Simulation summary

r2SCAN+rVV10 predicts that Ca3GeTe4 (R3m) has a net magnetic moment of 0.00 μB/atom. r2SCAN predicts that CaIn4Pb5 (P4/mmm) has a net magnetic moment of 0.00 μB/atom.